Computed values

bare, unpassivated (110) NiAl, surface Al atom (bonded to 6 Ni and 4 Al, and to Zn of the adsorbate; level with the adsorbate-free surface's top heavy atom) beside reacted ZnMe2 (split into CH3Zn (on Al and Ni) and CH3 (on Al and Ni)), areal coverage of 1.08 per square nanometer / RPBE ΔSCF on r2SCAN+rVV10 geometries (remark: its lab check passed, but had no case like this; other products may be lower) / core-level Al 2p3/2 binding-energy shift (relative to the substrate's own line) -0.10 eV
gaseous BBr3(OMe2), name: tribromo(dimethyl ether)boron / binary-encounter-Bethe (BEB) theory on Hartree-Fock orbitals with an ωB97M-V threshold (remark: not checked against measurements) / electron-impact ionization rate coefficient (Maxwellian electrons, kT = 2 eV) 6.4e-16 m³/s / electron-impact ionization rate coefficient (Maxwellian electrons, kT = 3 eV) 5.1e-15 m³/s / electron-impact ionization rate coefficient (Maxwellian electrons, kT = 5 eV) 3.1e-14 m³/s / electron-impact ionization rate coefficient (Maxwellian electrons, kT = 10 eV) 1.5e-13 m³/s
an isolated pair of neutral Na and Ar atoms, lowest electronic state found, relative to the separate atoms / scalar-relativistic ωB97M-V (remark: not checked against measurements) / interaction energy (0.4 Å apart) 963.8 eV / interaction energy (0.45 Å apart) 731.8 eV / interaction energy (0.5 Å apart) 545.0 eV / interaction energy (0.6 Å apart) 307.2 eV / interaction energy (0.7 Å apart) 184.4 eV / interaction energy (0.8 Å apart) 118.1 eV
gas-phase reaction B(OtBu)3 + HF → BF(OtBu)2 + tBuOH / r2SCAN-D4//PBE0-D3(BJ) (remark: not checked against measurements; the barrier from the reactants' complex may be much higher) / activation enthalpy at 298 K (one step, from separated reactants) 53.9 kJ/mol